Calculated properties

RhCuTe$_4$ in P2/m, #10, at 8 GPa; r²SCAN; lowest optical phonon at the zone centre (negative if imaginary): 78.90 cm⁻¹
V$_6$RhSi in Pm$\bar{3}$, #200; HISS; volume: 12.8 Å³/atom
ZrAl2 in P6/mmm, -1.5% uniaxial strain along [1-100]; vdW-DF3-opt2; lowest optical phonon at the zone centre (negative if imaginary): 138.7 cm⁻¹
MgCdSn$_2$P$_2$As$_2$ in P1, #1; HSE; volume: 26.6 Å³/atom
WIr3 in Pm-3m; OFR2; density of states within about 0.2 eV of the Fermi level: 0.696 states/eV per atom; mean Fermi velocity: 4.587 10⁵ m/s
Co3MoRu3Ta in P4mm; TM; density of states within about 0.2 eV of the Fermi level: 0.820 states/eV per atom
BAl$_3$PSb$_3$ in R3m, #160; GGA-PBEsol; volume: 24.7 Å³/atom
half-Heusler HfRhAs; DFT-LDA (remark: doubtful: the gap is so narrow that the bands may be inverted); hole mass (harmonic mean over directions): 0.188 m_e
CdMg$_2$Se$_3$ in Immm, #71; SG4; formation energy: -0.96 eV/atom
Ir3Mg in Cmmm; HSE; density of states within about 0.2 eV of the Fermi level: 0.554 states/eV per atom; mean Fermi velocity: 6.318 10⁵ m/s; shear modulus (Hill average): 149.9 GPa; Young's modulus (Hill average): 381.3 GPa; Poisson's ratio (Hill average): 0.272; longitudinal speed of sound in a polycrystal: 5.223 km/s
Al$_2$O$_3$ in R3m, #160, -1.5% biaxial strain in the (0001) plane; r²SCAN; lattice constant a: 2.957 Å; lattice constant c: 17.44 Å; density: 3.844 g/cm³; mean distance to the nearest neighbour: 1.849 Å; shortest distance from Al to its first shell of neighbours: 1.708 Å; longest distance from Al to its first shell of neighbours: 1.970 Å; vs lab value: unstrained Al2O3 (hexagonal-rhombohedral, R-3c): density = 3.99 g/cm³ (ceramic)
La3ZnN in P4/mmm; GGA-PBEsol; formation energy: -0.71 eV/atom
FePt$_4$ in I4/m, #87; HSE; density of states within about 0.2 eV of the Fermi level: 0.597 states/eV per atom; spin polarisation near the Fermi level: -46.81 %; shear modulus (Hill average): 63.78 GPa; Young's modulus (Hill average): 175.6 GPa; elastic constant C11: 323.7 GPa; elastic constant C12: 206.6 GPa
ZrFeRhGa in F$\bar{4}$3m, #216, at 12 GPa; HSE; calculated band gap: 0.88 eV
Nb$_3$WB$_4$ in Cm, #8; optB88-vdW (remark: doubtful: it includes the strain energy of another functional's geometry); formation energy: -0.67 eV/atom
Rh$_3$Au in Pm$\bar{3}$m, #221; r²SCAN (remark: doubtful: two programs disagree under PBEsol); net magnetic moment: 0.58 μB/atom